DFT results

## (100)-oriented Li3WO4 surface [P2/c]
r²SCAN results
surface formation energy: 0.91 J/m²

## (10-10)-oriented Ba3FeNb2O9 surface [P-3m1]
r²SCAN results
surface formation energy: 1.00 J/m²

## Rb2WSe4 [Pnma], (010) surface
r2SCAN+rVV10 results
surface formation energy: 0.24 J/m²

## (11-23)-oriented YRh2Si surface [P63/mmc]
r2SCAN+rVV10 results
surface formation energy: 2.18 J/m²

## Ag2TiO3 (silver titanate) [C2/c], (110) surface
r²SCAN results
surface formation energy: 0.74 J/m²

## (40-3)-oriented Ga4SiO8 surface [C2/m]
r²SCAN results
surface formation energy: 1.16 J/m²

## Nb6RuZn [P4/mmm], (112) surface
r²SCAN results
surface formation energy: 2.15 J/m²

## Nb3Te [Pm-3n], (210) surface
r²SCAN results
surface formation energy: 1.90 J/m²

## (110)-oriented HgZnSe2 surface [I-42d]
r²SCAN results
surface formation energy: 0.29 J/m²

## (131)-oriented V5Si surface [Cmmm]
r²SCAN results
surface formation energy: 2.46 J/m²

## MgSc6S8 [P-1], (11-1) surface
r²SCAN results
surface formation energy: 0.73 J/m²

## (100)-oriented LiTmMo2O8 surface [P2/c], a different cut
r²SCAN results
remark: perhaps lowered by a distortion
surface formation energy: 0.57 J/m²

## (100)-oriented La3Zn4Ga4 surface [Immm]
r²SCAN results
surface formation energy: 1.19 J/m²

## (102)-oriented Ag2InBSe4 surface [I-4]
r²SCAN results
surface formation energy: 0.32 J/m²

## (001)-oriented ScPd5P surface [P4/mmm]
r²SCAN results
surface formation energy: 1.40 J/m²

## (10-12)-oriented Ti4CuO2 surface [P-3m1]
r²SCAN results
surface formation energy: 1.66 J/m²

## (11-20)-oriented InSbSe3 surface [R3m]
r2SCAN+rVV10 results
surface formation energy: 0.52 J/m²

## (112)-oriented FeCoP surface [Pnma]
r²SCAN results
surface formation energy: 1.68 J/m²

## (102)-oriented Ti4MnRu3 surface [P4/mmm]
r²SCAN results
surface formation energy: 2.79 J/m²

## CaGe2 (calcium digermanide) [P63mc], (10-11) surface
r²SCAN results
surface formation energy: 0.85 J/m²

## (11-26)-oriented Hf3Co8Cu surface [R3m]
r²SCAN results
surface formation energy: 2.45 J/m²

## (130)-oriented ZrTa3N6 surface [Pmc21]
r²SCAN results
surface formation energy: 1.69 J/m²

## (0001)-oriented NaZnGe surface [P-6m2]
r²SCAN results
surface formation energy: 0.38 J/m²

## TbSnO3Cl [C2/m], (001) surface
r²SCAN results
surface formation energy: 0.45 J/m²

## (010)-oriented TaRu2 surface [Pnma]
r²SCAN results
surface formation energy: 2.95 J/m²

## Mg5Hf3 [P-6m2], (0001) surface
r²SCAN results
surface formation energy: 0.77 J/m²

## Sr4InO5 [I4], (110) surface
r²SCAN results
remark: perhaps lowered by a distortion
surface formation energy: 0.51 J/m²

## (0001)-oriented MnFe3Si4 surface [R3]
r²SCAN results
surface formation energy: 2.13 J/m²

## (110)-oriented Zr3O3N2 surface [Cmcm]
r²SCAN results
surface formation energy: 1.10 J/m²

## (1-10)-oriented Ti7GeNb8Sb8O48 surface [P1]
r²SCAN results
surface formation energy: 0.82 J/m²

## (30-31)-oriented WC-type niobium nitride surface
GGA-PBEsol results
surface formation energy: 2.96 J/m²

## (103)-oriented W2Tc3Al surface [P4/mmm]
r²SCAN results
surface formation energy: 3.04 J/m²